Simulation summary

Compound, Functional, Valence offset (film less substrate) [eV], Conduction offset (film less substrate) [eV]
"MoO3(100) deposited on Si(110), fit 4", r²SCAN+rVV10 with HSE06 band edges, -2.68, -0.588